Computed values

Task: estimate the r²SCAN+rVV10 result for NaIn<sub>2</sub>AsSe<sub>2</sub> (I-4m2).
Answer: formation energy -0.7 eV per atom

Q: What does r2SCAN give for Cu3Au-type HfRh<sub>3</sub>?
A: The shear modulus G is 126 GPa and the tensile modulus is 321 GPa.

Task: estimate the r2SCAN result for PdCrSbO<sub>6</sub> (P4<sub>2</sub>nm).
Answer: formation energy -1.4 eV per atom

Task: estimate the r2SCAN result for orthorhombic Ta<sub>3</sub>N<sub>5</sub>.
Answer: bulk elastic modulus 259 GPa

Task: estimate the r2SCAN result for PdAg<sub>2</sub>Au<sub>2</sub> (C2/m).
Answer: formation energy -0.1 eV per atom

Task: estimate the r2SCAN result for the (101) surface of Ac2BiO2 (I4/mmm).
Answer: vacuum work function 3.5 eV

Q: What does r2SCAN give for jagüéite (Cu<sub>2</sub>Pd<sub>3</sub>Se<sub>4</sub>)?
A: The shear modulus G is 26 GPa and the tensile modulus is 69 GPa.

Task: estimate the r²SCAN+rVV10 result for PbHg2I6 (C2/m).
Answer: magnetization M 0.0 μ_B/atom

Task: estimate the r2SCAN result for AgCrS<sub>2</sub> (R3m).
Answer: formation energy -0.7 eV per atom

Q: What does DD-r²SCANH with spin-orbit coupling give for MgHgZn<sub>2</sub>S<sub>4</sub> (I-42m)?
A: The DD-r2SCANH minimum direct gap minus fundamental gap is 0.00 eV.

As measured, RuGa2 (Fddd) has an optical gap of 0.85 eV (298 K).
Q: What does G0W0@r²SCAN give for RuGa<sub>2</sub> (Fddd)?
A: The theoretical G₀W₀ gap is 0.56 eV.

Task: estimate the optB86b-vdW result for ScInS<sub>3</sub> (P3m1).
Answer: theoretical band gap E<sub>g</sub> 1.4 eV

Task: estimate the r²SCAN+rVV10 result for BaAgSn3 (I4mm).
Answer: formation energy -0.5 eV per atom

Task: estimate the HSEsol result for BaAgSF (P4/nmm).
Answer: magnetization M 0.0 μ_B/atom

Q: What does r2SCAN give for La<sub>3</sub>BeAlS<sub>7</sub> (P6<sub>3</sub>)?
A: The shear modulus G is 33 GPa and the tensile modulus is 83 GPa.

Q: What does r²SCAN+U give for CaMgTi<sub>2</sub>O<sub>6</sub> (R3)?
A: The theoretical band gap E<sub>g</sub> is 4.1 eV.

Q: What does r2SCAN give for a CaGeO<sub>3</sub>(10-1) slab (C2/c)?
A: The IP is 7.2 eV.

Q: What does r²SCAN+rVV10 give for Ag<sub>2</sub>HgSnSe<sub>2</sub>S<sub>2</sub> (P1)?
A: The bulk elastic modulus is 29 GPa.

Q: What does r2SCAN give for Rh<sub>5</sub>GeSi<sub>2</sub> (P2/m)?
A: The density is 9.89 g cm⁻³, the E<sub>compound</sub> − E<sub>competing</sub> phases is 33 meV atom⁻¹, the cohesive energy E<sub>c</sub> is 5.73 eV per atom and the total DOS at the Fermi energy is 0.53 per eV per atom.

Q: What does r²SCAN+rVV10 give for HfNbN<sub>2</sub> (P4/mmm)?
A: The formation energy is -1.6 eV per atom.

Q: What does HSE06 give for In<sub>4</sub>AsP<sub>3</sub> (I-42m)?
A: The theoretical band gap E<sub>g</sub> is 1.1 eV.

Task: estimate the r2SCAN result for HfSiO<sub>4</sub> (F-43m).
Answer: bulk elastic modulus 115 GPa

Task: estimate the r²SCAN+rVV10 result for a CsEuAsSe<sub>3</sub>(011) slab (P2<sub>1</sub>/c).
Answer: surface energy per unit area 0.4 J m-2

Task: estimate the RPBE result for a Li<sub>2</sub>IrSi<sub>3</sub>(10-10) slab (P6<sub>3</sub>/mmc).
Answer: N adsorption energy (RPBE) -0.70 eV